Computed values

a free-standing (011) slab of monoclinic (P21/c) HfO₂ with 7 cation layers (nothing adsorbed on either face) was studied in r²SCAN+rVV10 (remark: not checked against measurements), where its mean cation–O bond length for 2-coordinate O on the higher-vacuum-level side equals 2.04 Å, its mean net atomic charge from Bader analysis for oxygen bonded to 2 cations at the surface with the higher vacuum energy level equals -1.29 e, its mean cation–O bond length for 3-coordinate O on the higher-vacuum-level side equals 2.11 Å and its mean net atomic charge from Bader analysis for oxygen bonded to 3 cations at the surface with the higher vacuum energy level equals -1.28 e.
Within r²SCAN+rVV10, a free-standing (110) film of 6 cation layers cut from tetragonal (P42/nmc) ZrO2 (indexed on a 3.6 × 3.6 × 5.2 Å cell, in-plane lattice relaxed, with areas as cut, bare) (remark: not checked against measurements) is found to have a mean bond length of surface oxygen with 2 cation neighbours of 2.03 Å, a mean Bader charge qB of μ_2-O at the surface of -1.27 e, a mean bond length of surface oxygen with 4 cation neighbours of 2.24 Å and a mean Bader charge qB of μ_4-O at the surface of -1.34 e.
a vacuum-separated Hf₀.₅Zr₀.₅O₂ (001) slab containing 2 cation planes and constructed from the tetragonal structure (space group P42/nmc) (Miller indices refer to a 3.6 × 3.6 × 5.2 Å cell, alternating Hf and Zr planes, clean surfaces, symmetry-constrained) was studied in r²SCAN+rVV10 (remark: not checked against measurements; keeps its phase only while its symmetry is held), where its mean bond length of surface oxygen with 2 cation neighbours equals 2.01 Å, its mean Bader charge qB of μ_2-O at the surface equals -1.27 e, its mean bond length of surface oxygen with 3 cation neighbours equals 2.12 Å and its mean Bader charge qB of μ_3-O at the surface equals -1.32 e.
Within r²SCAN+rVV10, a substrate-free brookite-type TiO₂ film ((001) orientation, 6 cation layers) (Miller indices based on a 9.2 × 5.4 × 5.1 Å unit cell, relaxed in-plane lattice constants, areas taken before relaxation, unpassivated) (remark: not checked against measurements) is found to have a mean bond length of surface oxygen with 2 cation neighbours of 1.83 Å and a mean Bader charge qB of μ_2-O at the surface of -1.12 e.
a free-standing (001) film of 6 cation layers cut from β (C2/m) Ga2O3 (indexed on a 12.2 × 3.0 × 5.8 Å cell, 2×1 cell, with 1 H2O taken up on each face per 37 Å² cell) was studied in r²SCAN+rVV10 (remark: not checked against measurements), where its mean bond length of surface oxygen with 2 cation neighbours equals 1.89 Å, its mean Bader charge qB of μ_2-O at the surface equals -1.23 e, its mean bond length of surface oxygen with 3 cation neighbours equals 1.91 Å, its mean Bader charge qB of μ_3-O at the surface equals -1.28 e, its mean bond length of surface oxygen with 4 cation neighbours equals 2.01 Å and its mean Bader charge qB of μ_4-O at the surface equals -1.31 e.
a free-standing (10-10) film of 3 cation layers cut from hexagonal (P-3m1) La2O3 (indexed on a 3.9 × 3.9 × 6.1 Å cell, bare) was studied in r²SCAN+rVV10 (remark: not checked against measurements), where its mean bond length of surface oxygen with 2 cation neighbours equals 2.22 Å, its mean Bader charge qB of μ_2-O at the surface equals -1.35 e, its mean bond length of surface oxygen with 4 cation neighbours equals 2.47 Å and its mean Bader charge qB of μ_4-O at the surface equals -1.39 e.
Within r²SCAN+rVV10, the 4-cation-layer rutile (P42/mnm) SnO₂(110) slab in vacuum (uncapped, lattice free to relax in plane, pre-relaxation areas) (remark: not checked against measurements) is found to have a mean bond length of surface oxygen with 2 cation neighbours of 1.97 Å, a mean Bader charge qB of μ_2-O at the surface of -1.20 e, a mean bond length of surface oxygen with 3 cation neighbours of 2.07 Å and a mean Bader charge qB of μ_3-O at the surface of -1.26 e.
a Pbcn GeO₂ (001) slab model (α-PbO₂ prototype, 2 cation layers, no substrate) (orientation given in the axes of a 4.3 × 5.3 × 4.8 Å cell, both faces clean) was studied in r²SCAN+rVV10 (remark: not checked against measurements; the film left that phase as it relaxed, and what it became depends on the search), where its mean bond length of surface oxygen with 2 cation neighbours equals 1.76 Å and its mean Bader charge qB of μ_2-O at the surface equals -1.24 e.